DFT (r2SCAN) predicts that MnP-type RhSb has a shear modulus of 64 GPa and a Young's modulus of 167 GPa.

hybrid DFT (HSE06) gives CsTl2F7 (I4/mmm) a calculated band gap of 3.10 eV.